First-principles data

Crystal & System & Theory & Result \\
\hline
uncharged aqueous species [ZrCl$_{4}$(H$_{2}$O)$_{2}$] & singlet with an octahedral ligand arrangement & ωB97M-V/SMD//B3LYP-D4 with no outer waters & Zr IAO atomic charge 1.30 e; mean IAO charge of the coordinated chlorine atoms -0.43 e; average H2O ligand charge (IAO) 0.22 e; partial charge on the most positive H atom from intrinsic atomic orbital analysis 0.452 e \\
[Zr(C$_{2}$H$_{4}$NO$_{2}$)(OH)$_{4}$]⁻ in aqueous solution & distorted octahedral, singlet, ligand bound by 1 amine N and 1 carboxyl O; ligand, in any protonation state: glycinate & ωB97M-V/SMD//B3LYP-D4 with no outer waters & Zr IAO atomic charge 1.67 e; intrinsic atomic orbital charge on the glycinate ligand -0.57 e; ⟨q$_{IAO}$⟩ of the OH ligands -0.52 e; partial charge on the most positive H atom from intrinsic atomic orbital analysis 0.390 e \\
uncharged aqueous species [Zr(C$_{2}$O$_{4}$)(OH)$_{2}$(H$_{2}$O)$_{3}$] & pentagonal bipyramidal, singlet, ligand bound by 2 carboxyl O; ligand, in any protonation state: oxalate & ωB97M-V/SMD//B3LYP-D4 with no outer waters & Zr IAO atomic charge 1.75 e; intrinsic atomic orbital charge on the oxalate ligand -1.39 e; average H2O ligand charge (IAO) 0.18 e; ⟨q$_{IAO}$⟩ of the OH ligands -0.45 e; partial charge on the most positive H atom from intrinsic atomic orbital analysis 0.443 e \\
[ZrF$_{3}$(H$_{2}$O)$_{5}$]⁺ dissolved in water & distorted square antiprismatic, singlet & ωB97M-V/SMD//B3LYP-D4 with no outer waters & Zr IAO atomic charge 1.86 e; mean IAO charge of the coordinated fluorine atoms -0.57 e; average H2O ligand charge (IAO) 0.17 e; partial charge on the most positive H atom from intrinsic atomic orbital analysis 0.441 e \\
aqueous [ZrCl(OH)4(H2O)]⁻ & distorted octahedral, singlet & ωB97M-V/SMD//B3LYP-D4 with no outer waters & Zr IAO atomic charge 1.61 e; IAO charge on the Cl ligand -0.68 e; ⟨q$_{IAO}$⟩ of the OH ligands -0.52 e; net charge on the water ligand from IAO population analysis 0.14 e; partial charge on the most positive H atom from intrinsic atomic orbital analysis 0.430 e \\
aqueous [ZrF7]³⁻ & capped octahedral, singlet & ωB97M-V/SMD//B3LYP-D4 with no outer waters & Zr IAO atomic charge 1.86 e; mean IAO charge of the coordinated fluorine atoms -0.70 e \\
uncharged aqueous species [Zr(C$_{2}$H$_{3}$O$_{2}$)$_{2}$(OH)$_{2}$(H$_{2}$O)] & distorted pentagonal bipyramidal, singlet, ligand bound by 4 carboxyl O; ligand, in any protonation state: acetate & ωB97M-V/SMD//B3LYP-D4 with no outer waters & Zr IAO atomic charge 1.75 e; mean intrinsic atomic orbital charge per acetate ligand -0.53 e; net charge on the water ligand from IAO population analysis 0.17 e; ⟨q$_{IAO}$⟩ of the OH ligands -0.44 e; partial charge on the most positive H atom from intrinsic atomic orbital analysis 0.442 e \\
uncharged aqueous species [ZrCl$_{2}$(OH)$_{2}$(H$_{2}$O)$_{2}$] & distorted octahedral, S = 0 & ωB97M-V/SMD//B3LYP-D4 with no outer waters & Zr IAO atomic charge 1.51 e; mean IAO charge of the coordinated chlorine atoms -0.54 e; ⟨q$_{IAO}$⟩ of the OH ligands -0.39 e; average H2O ligand charge (IAO) 0.18 e; partial charge on the most positive H atom from intrinsic atomic orbital analysis 0.443 e \\